Formula; Symmetry; Case; Theory; Remark; Surface energy [J/m^2]
GeInTe2; P21/c; (111) surface; r2SCAN+rVV10; perhaps lowered by a distortion; 0.26
Sr6ScGa(BO3)6; R-3; (3-2-12) surface; r²SCAN; -; 1.05